Calculated properties

| Compound | Space group | System | Functional | Result |
|---|---|---|---|---|
| Heusler Rh2MnSn | Fm-3m | neutral Mn vacancy defect (Vac_Mn), Mn-rich | r2SCAN meta-GGA | defect formation energy without geometry optimisation 1.64 eV; total moment difference (final − initial) -6.7 μ_B |
| Ga3AlO6 | R-3 | neutral Al vacancy, Al-rich | r2SCAN meta-GGA | defect formation energy without geometry optimisation 14.35 eV; total moment difference (final − initial) 1 μ_B |
| MgZn2-type BaMg2 | - | neutral Ba vacancy defect (Vac_Ba), Ba-rich | r2SCAN meta-GGA | defect formation energy without geometry optimisation 1.72 eV |
| TmRh3C (thulium rhodium carbide) | Pm-3m | neutral Tm vacancy defect (Vac_Tm), Tm-rich | r2SCAN meta-GGA | defect formation energy without geometry optimisation 5.03 eV; ΔM_tot (excluding 4f moments) 0.0 μ_B |
| MgZnSe2 (magnesium zinc selenide) | I-42d | neutral Zn vacancy defect (Vac_Zn), Zn-rich | r2SCAN+rVV10 | defect formation energy without geometry optimisation 4.33 eV; total moment difference (final − initial) 2 μ_B |
| Y2Pd2Cu15 | R-3m | neutral Y vacancy, Y-rich | r2SCAN meta-GGA | defect formation energy without geometry optimisation 3.96 eV; total moment difference (final − initial) 0.0 μ_B |
| La2Ru3Ge5 (lanthanum ruthenium germanide) | Ibam | neutral Ge vacancy defect (Vac_Ge), site 4b at 0.5 0 0.25, Ge-rich | r2SCAN meta-GGA | defect formation energy without geometry optimisation 2.62 eV; total moment difference (final − initial) 0.0 μ_B |
| PrZn11 | I41/amd | neutral Pr vacancy, Pr-rich | r2SCAN meta-GGA | defect formation energy without geometry optimisation 3.52 eV |
| MnP-type ZrTe | - | neutral Zr vacancy defect (Vac_Zr), Zr-rich | r2SCAN meta-GGA | defect formation energy without geometry optimisation 1.46 eV |
| AgMg2InSe4 (silver magnesium indium selenide) | I-42m | neutral Mg vacancy defect (Vac_Mg), Mg-rich | r2SCAN+rVV10 | defect formation energy without geometry optimisation 5.23 eV; total moment difference (final − initial) 1.9 μ_B |
| ZnRh2O4 spinel | - | neutral Rh vacancy defect (Vac_Rh), Rh-rich | r2SCAN meta-GGA | defect formation energy without geometry optimisation 3.59 eV; total moment difference (final − initial) 1 μ_B |
| orthorhombic Co2Si | - | neutral Si vacancy defect (Vac_Si), Si-rich | r2SCAN meta-GGA | defect formation energy without geometry optimisation 3.28 eV; total moment difference (final − initial) 4.5 μ_B |
| beta-Hf2O(PO4)2 | - | neutral P vacancy defect (Vac_P), P-rich | r2SCAN meta-GGA | defect formation energy without geometry optimisation 17.36 eV; total moment difference (final − initial) 1 μ_B |
| hexagonal K3Bi | P6_3/mmc | neutral Bi vacancy defect (Vac_Bi), Bi-rich | r2SCAN+rVV10 | defect formation energy without geometry optimisation 2.64 eV |
| Cr2As (chromium arsenide) | P4/nmm | neutral Cr vacancy defect (Vac_Cr), site 2a at 0.75 0.25 0, Cr-rich | r2SCAN meta-GGA | defect formation energy without geometry optimisation 0.31 eV; total moment difference (final − initial) 4.1 μ_B |
| lammerite (Cu3(AsO4)2) | - | neutral Cu vacancy defect (Vac_Cu), site 2a at 0 0 0, Cu-rich | r2SCAN meta-GGA | defect formation energy without geometry optimisation 4.55 eV |